Simulation summary

1. InCoTiSc [No. 99]: PET-OMat-S (machine-learned potential) bulk modulus 95 GPa